DFT results

At the MACE-MPA-0 (machine-learned potential) level, Al2B2SbAs3 (Cm) (remark: without LO-TO splitting) shows a top optical phonon of 418 cm-1.